α-In2Se3-structured Ga2S3 single layer, at +1% biaxial strain, in a form with both metals fourfold, on the polar form's lattice
functional: DFT (PBEsol)
remark: not checked against measurements
energy measured from that of the polar configuration: 108.28 meV per 5-atom cell

beta-Si3N4, O_N-B_Si pair, 3-coordinate N site, mean N–Si bond length 1.73 Å, spin-only moments 0 μB (charge 0) and 1 μB (charge -1)
functional: hybrid DFT (HSE06)
remark: one charge is never the lowest (negative U)
(0/−1) charge transition level above the VBM: 5.62 eV
(0/−1) charge transition level below the CBM: 0.14 eV

reaction Si3H8* → SiH3SiH2* + SiH3* on Si-terminated PtSi(011) (axes b < a < c) precovered with 15.8 Si per nm², cell cross-section 1.58 nm^2
functional: RPBE//rev-vdW-DF2
remark: the search may have missed a lower arrangement of the layer; the clean surface was searched harder than the layer
transition-state energy relative to that on the clean surface, both referenced to the gas phase: 0.32 eV

monoclinic HfO2, V_O-W_Hf pair, 4-coordinate O site, mean O–Hf bond length 2.20 Å, spin-only moments 1 μB (charge +1) and 2 μB (charge 0)
functional: DFT (r2SCAN)
remark: the host also self-traps holes; such values missed their lab check
emission bandwidth at 0 K for hole capture by a center of charge 0: 0.47 eV

CuAl2 (I4/mcm, tetragonal), vacancy-assisted Bi migration, replacing aluminum, with an aluminum-site vacancy as its partner
functional: DFT (r2SCAN)
Bi magnetic moment in the lowest-energy configuration: 0 μ_B
defect-induced volume change upon relaxation, lowest-energy state: 5.9 Å^3
minimum Bi-Cu distance in the ground state: 2.94 Å
minimum Bi-Al distance in the ground state: 2.96 Å

an extra Mn atom in hydrogenated amorphous silicon nitride (SiN:H) with 20% H, charge +1, mean over cells' lowest sites
functional: DFT (r2SCAN)
remark: the glass is a bond-switching model; charge or spin leaves the guest in some cells; the guest binds to a flaw of the glass in some cells
net Bader charge of Mn: 1.42 e
total magnetic moment: 4.5 μ_B

the reaction (CH3)2NNH2* → N(CH3)2* + NH2* on Mo(110) precovered with 2.3 acac per nm², 1.75 nm² cell, acac: acetylacetonate
functional: harmonic transition-state theory on rev-vdW-DF2
remark: this method missed its lab check on clean surfaces' barriers; the layer has a lower arrangement that the search missed; may be too fast, as any rise to the separated fragments isn't counted
log10 of the forward rate constant in s⁻¹ at 200 °C: 9.4
log10 of the forward rate constant in s⁻¹ at 300 °C: 10.2
log10 of the forward rate constant in s⁻¹ at 400 °C: 10.7

reconstructed (101) surface of α-cristobalite SiO2 with NH2, with 3.7 HCl per nm² adsorbed, 1.63 nm^2 surface supercell
functional: r²SCAN+rVV10
remark: the surface is metastable, as it has a lower form
number of back bonds broken in the simulation cell: 0

GaN (wurtzite), Be content 12.5% and Ti content 12.5% of cation sites, stress-free, single Ga36Be6Ti6N48 special quasirandom structure, collective polarization reversal through the hexagonal-BN-like intermediate
functional: DFT (LDA)
remark: the same calculation in r2SCAN+rVV10 missed its lab check; real films switch at far lower fields
intrinsic coercive field from max. dE/dP along the path, forward switching: 26.9 MV/cm
intrinsic switching field from the maximum slope of the energy path, backward: 27.3 MV/cm

HfZrO4 (Pc), Ta on Hf's site, polar orthorhombic phase, Hf and Zr in alternate (001) planes, charge -1, spin 1, about C1 symmetry, nucleus: O with 1 Hf at 2.02 Å, 1 Zr at 2.08 Å and 1 Ta at 2.17 Å, 2.17 Å from the atom with the most spin
functional: hybrid DFT (HSE06)
isotropic ¹⁷O HFCC: 0.98 MHz
axial component of the ¹⁷O hyperfine tensor, (A∥ − A_iso)/2: 1.42 MHz
C_Q(¹⁷O): 1.84 MHz
EFG asymmetry (V_xx − V_yy)/V_zz: 0.41
integrated spin magnetization in the atom's Voronoi volume: 0.068 electrons
net p-electron spin within the atom's projector augmented-wave sphere: 0.004 electrons

Si3H8* → SiH3SiHSiH3* + H* on Si-terminated C54-TiSi2(111) with 8.8 Br/nm² preadsorbed, cell cross-section 1.36 nm^2
functional: RPBE//rev-vdW-DF2
remark: the layer has a lower arrangement that the search missed; the surface itself rearranges; counts from the reactant's rearranged layer; the top may be too high, as its layer is in a higher form than the reactant's; the search may have missed a lower arrangement of the layer; may include a further rebuilding of the surface; the layer is metastable
E_TS − E(gas-phase reactant): 3.59 eV

Ir(111) with no preadsorbed species, band of the rock of CH3 bonded to C (mixed with the wag of CH2 bonded to C and Ir; the 2nd highest in wavenumber of 3 such; 2 modes per cell) at the reacting site after the step ZnEt* → Zn* + Et* (earlier: ZnEt2 dissociates at its bond to Et), supercell cross-section 1.0 nm²
functional: DFT (PBEsol)
remark: not checked against measurements; the product may have lower forms
absolute IR intensity A per cell (E-field perpendicular to the surface): 2.1 km/mol

InSb-I, K_i defect
functional: DD-RSH-CAM + a hydrogenic model with r²SCAN's band mass
remark: an unsure finite-size correction; a lower state may be missing; spin-orbit coupling matters here, and is left out; this method missed its lab check
(+1/0) charge transition level above the VBM: 0.44 eV
(+1/0) charge transition level below the CBM: 0.00 eV

wurtzite AlN (P63mc), Hf on Al's site next to Zr on Al's site, charge +1, spin 1/2, about C1 symmetry, nucleus: Al with 4 N at 1.86 to 1.90 Å, 5.4 Å from the atom with the most spin
functional: DD-PBE0 on HSE06 geometries
remark: the isotropic part lacks core polarization
isotropic ²⁷Al HFCC: 16.0 MHz
²⁷Al dipolar hyperfine coupling b (A_∥ = a_iso + 2b): 0.84 MHz

initially bare cubic TaN(100), after adsorbing 7.8 O per nm², 0.77 nm² cell
functional: r²SCAN+rVV10
remark: a rebuilt layer, which a real surface needn't reach; from a provisional projection; r2SCAN+rVV10's magnetism here may be an artefact; the starting surface has a lower form
⟨ICOHP⟩ of O–Ta bonds, added O bound to 2 Ta: -6.82 eV
mean O-Ta bond order (ICOBI) for added O bonded to 2 Ta: 0.88

C (Fd-3m), O on C's site next to a vacancy of C, net spin 2 μB at charge 0 and 3 μB at charge -1
functional: hybrid DFT (HSE06)
remark: the spin is unsure; other motions may carry the capture; the carrier changes its orbital on the way; such barriers missed their lab check, and real ones can be far lower
Marcus barrier for electron capture in charge state 0: 0.28 eV
ΔE_b for h⁺ capture (Marcus), initial charge state -1: 0.65 eV

the gas-phase ligand exchange Ti(CH3)2Cl2 + Al(CH3)3 → Ti(CH3)3Cl + Al(CH3)2Cl
functional: ωB97M-V//ωB97X-D3(BJ)
remark: not checked against measurements
enthalpy of reaction at 298 K: 16.5 kJ/mol
Gibbs free energy of reaction at 100 °C and 1 bar: 10.1 kJ/mol
Gibbs free energy of reaction at 200 °C and 1 bar: 8.6 kJ/mol
Gibbs free energy of reaction at 300 °C and 1 bar: 7.1 kJ/mol
Gibbs free energy of reaction at 400 °C and 1 bar: 5.6 kJ/mol

Al vacancy near the interface of SiO2 on polar Al0.25Ga0.75N surfaces, 5.8 Å from interface 1 toward the Al0.25Ga0.75N bulk, metal-polar (0001) Al0.25Ga0.75N/SiO2 boundary, bonds to 4 N
functional: hybrid DFT (HSE06)
remark: one site in one model; not converged with the cell's size; this method missed its lab check; includes rebonding
defect level above the Al0.25Ga0.75N VBM for a change of charge from -1 to -2 with atoms frozen in the initial-state geometry: 2.62 eV
E_relax after vertical transition (-1 → -2): 0.75 eV
defect level above the Al0.25Ga0.75N VBM for a change of charge from -2 to -1 with atoms frozen in the initial-state geometry: 1.32 eV
E_relax after vertical transition (-2 → -1): 0.56 eV
ΔQ = (Σ m_i ΔR_i²)^½ between charge states -1 and -2: 12.5 amu^½ Å

hydrolysis of the W–O bond in the WO3 cluster model WO2(OH)-OWO2OH by H2O in aqueous solution, 3 extra explicit H2O, pure water, hydrolysis reaction
functional: LC-ωPBE-D3(BJ)/SMD//B3LYP-D4
remark: this method missed its lab check; the change with temperature is unreliable; the metal has fewer neighbors than in many solids, so may react far more easily than its film; the metal may hold too few waters; ωB97M-V's barriers on metals are below measured ones; forms with a further bridge, which can be much lower, were left out
log10 of the pseudo-first-order Eyring rate constant per bond in s⁻¹ at 80 °C in pure water: 7.2
log10 of the pseudo-first-order Eyring rate constant per bond in s⁻¹ at 160 °C in pure water: 8.0

gaseous Hf(NiPr2)(OMe)3, name: (diisopropylamido)trimethoxohafnium
functional: G0W0@ωB97X-D3(BJ)//ωB97X-D3(BJ)
remark: not checked against measurements
binding energy of occupied level 19, counted from the highest, with levels of like energy grouped: 16.1 eV
binding energy of occupied level 20, counted from the highest, with levels of like energy grouped: 18.2 eV
binding energy of occupied level 21, counted from the highest, with levels of like energy grouped: 19.1 eV
binding energy of occupied level 22, counted from the highest, with levels of like energy grouped: 21.7 eV
binding energy of occupied level 23, counted from the highest, with levels of like energy grouped: 22.1 eV
binding energy of occupied level 24, counted from the highest, with levels of like energy grouped: 22.7 eV

amorphous phase of In-Ga-Zn-O with 2:3:1 cation stoichiometry, Ga atom (bonded to 4 O at 1.81 to 1.87 Å) (the highest in coupling of 3 such), quenched sample no. 7, free of defects
functional: r²SCAN with semicore states
remark: such values missed their lab check; a learned potential made the glass
⁷¹Ga quadrupole coupling C_Q (eQV_zz/h): 15.8 MHz

the gas-phase reaction Ru(C2H5)Cp(CO)2 + Si(NH2)(OSiH3)3 → Ru(NH2)Cp(CO)2 + Si(OSiH3)3(CH2CH3), second reactant: a molecular model of an amino group on oxide; surface modeled: silicon oxynitride
functional: PBE0-D3(BJ)//ωB97X-D3(BJ)
remark: not checked against measurements; part of the path wasn't followed, so the barrier may be higher
Δ‡H at 298 K (singlet PES, referenced to separated reactants): 240.2 kJ/mol

amorphous phase of In-Ga-Zn-O with 3:2:1 cation stoichiometry, O atom (bonded to 2 In and 2 Ga; 3.92 Å from the defect) at an O vacancy holding one H (charge +1; as H on metal; the missing O was bonded to 2 In and 2 Ga; nearest metals Ga at 1.8 Å, Ga at 2.1 Å, In at 2.5 Å, In at 2.6 Å and In at 3.6 Å)
functional: HSE06 on r²SCAN geometries
remark: such values missed their lab check; a learned potential made the glass
oxygen-17 quadrupolar coupling C_Q: -3.13 MHz

α-AlF3(01-12) at its sixfold site, reaction AlH* + F* + H2(g) → AlH2* + HF(g) at a top Al atom (originally bonded to 6 F), 1.92 nm² cell
functional: r²SCAN+rVV10
remark: not checked against measurements
reaction energy of the ligand's uptake: 2.36 eV